formula  symmetry  system  functional  remark  result
a-InGaZnO (In:Ga:Zn = 1:3:6)  -  O atom (bonded to 1 Ga and 2 Zn at 1.80 to 1.96 Å), defect-free, melt-quenched sample 1  HSE06 on r²SCAN geometries  such values missed their lab check; a learned potential made the glass  ¹⁷O quadrupolar coupling constant C_Q 4.69 MHz
indium zinc oxide (amorphous, 1 In per 2 Zn)  -  In atom (bonded to 5 O; to 6 O without the defect; 2.56 Å from the defect) at an O vacancy (charge +2; the missing O was bonded to 2 In and 2 Zn; nearest metals In at 2.2 Å, Zn at 2.3 Å, Zn at 2.4 Å, In at 2.6 Å and Zn at 3.4 Å)  LAK on r²SCAN geometries  such values missed their lab check, which had only other elements; a learned potential made the glass; includes a lasting rearrangement of the glass  quadrupole coupling constant C_Q of ¹¹⁵In -217 MHz
(111) surface of germanium with every outermost atom terminated by a single hydrogen atom  -  etch step (*Ge)3GeH + HF(g) + HF(g) → (*Ge)3GeF + HF(g) + H2(g) (HF replacing H, with a second HF as the proton's relay), simulation box with 1.25 nm² in-plane area  HSE06-D3(BJ)//r²SCAN+rVV10  its k-points omit Γ, so the gap may be too wide  theoretical electronic gap of the starting thin slab model, counting surface states 1.82 eV; slab valence band maximum (VBM) including surface states, relative to vacuum, before reaction -4.88 eV; vacuum-aligned LUMO level of the starting slab -3.06 eV; theoretical HOMO–LUMO gap of the thin slab at the transition state, including surface states 1.69 eV; theoretical thin-slab E_gap incl. surface states after reaction and desorption of any volatile product 1.81 eV; slab HOMO energy vs. vacuum after reaction, with any gas-phase product removed -5.17 eV
4H-SiC  P6_3mc  Bi-for-C substitution (BiC), 4H polytype, C(h) site, q = +1, no phonon-carrier scattering, defect concentration 1×10²⁰ cm⁻³  PBEsol (partly with r²SCAN force constants) + T-matrix and Boltzmann transport  the same calculation in r2SCAN missed its lab check on dopants that give free carriers; the defect's scattering is probably a little low; from a small supercell, whose images affect the defect strongly  phonon thermal conductivity normal to the c-axis at 300 K 120 W m-1 K-1; κph(300 K) along c 109 W m-1 K-1
gaseous SOBr  -  name: bromooxosulfur  ωB97M-V without VV10//ωB97X-D3(BJ)  -  μ_tot 1.56 D
cyclo-CH2CH2CHCHCH adsorbed on Ni(111)  -  -  rev-vdW-DF2  -  nearest surface Ni distance from adsorbate C 1.98 Å; length of the longest C-C bond within the adsorbed species 1.55 Å
gallium zinc oxide (amorphous, 1 Ga per 5 Zn)  -  Zn atom (bonded to 4 O; 3.36 Å from the defect) at an O vacancy (charge 0; the missing O was bonded to 1 Ga and 2 Zn; nearest metals Ga at 1.6 Å, Zn at 1.6 Å, Zn at 1.7 Å, Zn at 3.2 Å and Ga at 3.3 Å)  LAK on r²SCAN geometries  such values missed their lab check; a learned potential made the glass  electric quadrupole interaction constant C_Q(⁶⁷Zn) -30.0 MHz
hexagonal La10Si8O3  P6/mmm  r2SCAN-optimized geometry  DFT (r2SCAN)  -  Sharvin conductance per unit area through the (0001) plane 0.206 ×10¹⁵ S/m²; Sharvin conductance per unit area through the (10-10) plane 0.191 ×10¹⁵ S/m²; Sharvin conductance per unit area through the (11-20) plane 0.191 ×10¹⁵ S/m²; Sharvin conductance per unit area through the (10-11) plane 0.215 ×10¹⁵ S/m²
hexagonal TaSi2  P6_222  0.2 at% Si above stoichiometry  r²SCAN + dilute-defect thermodynamics  this method missed its lab check on diffusion in compounds  total effective activation energy (vacancy formation plus migration) for diffusion perpendicular to the c axis by Si vacancies at 300 °C 3.49 eV; effective activation energy for diffusion in the basal plane via the Ta antisite-vacancy pair at 300 °C (formation + migration) 10.45 eV; basal-plane apparent activation energy for diffusion by the Si interstitial mechanism at 300 °C, formation plus migration 3.66 eV
tetragonal Ta2Be  I4/mcm  r2SCAN-optimized geometry  LAK  -  Sharvin conductance per unit area through the (001) plane 0.642 ×10¹⁵ S/m²; Sharvin conductance per unit area through the (100) plane 0.506 ×10¹⁵ S/m²; Sharvin conductance per unit area through the (110) plane 0.519 ×10¹⁵ S/m²; Sharvin conductance per unit area through the (101) plane 0.619 ×10¹⁵ S/m²; Sharvin conductance per unit area through the (111) plane 0.601 ×10¹⁵ S/m²
a-InGaZnO (In:Ga:Zn = 3:1:1)  -  O atom (bonded to 2 In and 1 Zn; 2.79 Å from the defect) at interstitial H (charge -1; as H on metal; nearest metals Zn at 1.6 Å, Zn at 1.7 Å, In at 2.6 Å, In at 2.7 Å and In at 3.5 Å)  DFT (r2SCAN)  not checked against measurements; a learned potential made the glass; usually not the lowest form at this charge; includes a lasting rearrangement of the glass; without the cell's charged background, about 0.2 eV higher per unit of positive charge; with the core hole its sign may differ  O 1s BE shift (initial state only) vs. mean O BE of the defect-free film -0.17 eV; initial-state O 1s core-level binding energy shift relative to the same atom in the defect-free structure -0.06 eV
reaction of Ni(PF3)4(g) with SiH2Cl2(g) to give NiSi(s), 4 PF3(g) and 2 HCl(g)  -  -  rev-vdW-DF2  this method missed its lab check, putting depositions too far uphill  electronic energy change of the reaction, ΔE 2.29 eV; Gibbs free energy of reaction at 200 °C and 1 bar partial pressure of each gas -0.80 eV; Gibbs free energy of reaction at 300 °C and 1 bar partial pressure of each gas -1.38 eV; Gibbs free energy of reaction at 400 °C and 1 bar partial pressure of each gas -1.95 eV